r²SCAN+rVV10 run on C13H11Cl2NO2S (P-1, No. 2) finished: electron effective mass at 19° from [10−1] = 1.7 m₀, electron effective mass at 9° from [101] = 3.1 m₀, electron effective mass at 13° from the b axis = 6.3 m₀
r2SCAN run on BiGaAl2O6 (C2/c, No. 15) finished: electron effective mass at 15° from [101] = 0.82 m₀, electron effective mass at 7° from [10−1] = 1.5 m₀, electron effective mass me* along the b direction = 6.2 m₀